Calculated properties

HfTiCN in R3m, neutral nitrogen self-interstitial (N_i), 28-atom cell, from the pure elements | optB88-vdW (remark: doubtful: it includes the strain energy of another functional's geometry) | formation energy 2.2 eV
ilmenite NbLiO3, neutral niobium vacancy (VNb), 40-atom cell, from the pure elements | DFT-PBEsol | formation energy 16.6 eV
wolframite-type TaScO4, neutral scandium vacancy (VSc), 24-atom cell, from the pure elements | DFT-r2SCAN | formation energy 15.5 eV
MoVN2 in P6_3/mmc, neutral nitrogen vacancy (Vac_N), 32-atom cell, from the pure elements | DFT-r2SCAN | formation energy 2.6 eV
Ga2InAlS6 in R3, neutral indium self-interstitial (In_i), 30-atom cell, from the pure elements | PET-OMAD-S+D3(BJ) (machine-learned potential) | formation energy 1.5 eV
In in Fm-3m, neutral O interstitial, 27-atom cell, from the pure elements | SevenNet-0 (machine-learned potential) | formation energy -2.0 eV
SiGe5N8 in Pm, neutral germanium vacancy (VGe) (site 4 of 5), 28-atom cell, from the pure elements | DFT (LDA) (remark: doubtful: it includes the strain energy of another functional's geometry) | formation energy 9.9 eV
Ge6TeSe5 in Cm, neutral Ge vacancy (site 3 of 4), 36-atom cell, from the pure elements | PET-OMAD-S (machine-learned potential) | formation energy 0.3 eV
Al4Sb3As in P-43m, neutral As interstitial, 32-atom cell, from the pure elements | MACE-MPA-0 (machine-learned potential) | formation energy 1.9 eV
Rh2LiSi2 in P4/mbm, neutral lithium-on-silicon antisite defect (LiSi), 30-atom cell, from the pure elements | DFT-PBEsol (remark: doubtful: it includes the strain energy of another functional's geometry) | formation energy 0.2 eV
δ-GaSe in P63mc, neutral Ga vacancy (site 3 of 4), 48-atom cell, Ga-rich | PBE+D3 (remark: doubtful: it includes the strain energy of another functional's geometry) | formation energy 2.6 eV
NiCo4Si10 in C2/m, neutral silicon vacancy (VSi) (site 3 of 5), 45-atom cell, from the pure elements | DFT-PBE | formation energy 2.1 eV
AlInAsSb in P3m1, neutral antimony-on-indium antisite defect (SbIn), 36-atom cell, from the pure elements | DFT-PBE (remark: doubtful: it includes the strain energy of another functional's geometry) | formation energy 1.6 eV
Ga7As3Sb4 in P1, neutral gallium vacancy (VGa) (site 4 of 7), 28-atom cell, from the pure elements | DFT-PBEsol (remark: doubtful) | formation energy 2.1 eV
Zr3C2 in R-3c, neutral C interstitial, 30-atom cell, C-rich | DFT-PBEsol | formation energy -1.6 eV
Ge3N4 in P31c, neutral copper at an interstitial site (Cu_i), 28-atom cell, N-rich | DFT-PBEsol | formation energy 3.1 eV
PtCs2Cl3F3 in Fmm2, neutral platinum vacancy (VPt), 36-atom cell, from the pure elements | r²SCAN+rVV10 (remark: doubtful: it includes the strain energy of another functional's geometry) | formation energy 5.6 eV
AlPdLi2 in F-43m, neutral lithium vacancy (VLi) (next to 4 Al and 4 Li), 64-atom cell, from the pure elements | DFT-PBE (remark: doubtful: it includes the strain energy of another functional's geometry) | formation energy 0.6 eV
SnSi9 in Cm, neutral silicon vacancy (VSi) (site 3 of 9), 30-atom cell, Sn-rich | DFT-PBEsol (remark: doubtful: it includes the strain energy of another functional's geometry) | formation energy 2.0 eV
PbCdPF in P4/nmm, neutral Pb vacancy, 32-atom cell, from the pure elements | rVV10 | formation energy 1.7 eV
Ta3HfC4 in R-3m, neutral hafnium-on-tantalum antisite defect (HfTa), under +3% of biaxial strain in the (111) plane, 32-atom cell, from the pure elements | DFT-PBE | formation energy -1.0 eV
Ge in I4_1/amd, neutral monovacancy (VGe), under +1% of biaxial strain in the (001) plane, 32-atom cell, from the pure elements | Tersoff (force field) | formation energy 3.5 eV; vs measured: Ge (Fd-3m): vacancy formation energy = 192.9 kJ/mol
Se in P3_121, neutral monovacancy (VSe), 27-atom cell, from the pure elements | DFT-PBEsol (remark: doubtful) | formation energy 1.0 eV
PbCdSSe in R3m, neutral sulfur vacancy (VS), 28-atom cell, from the pure elements | AM05 | formation energy 2.2 eV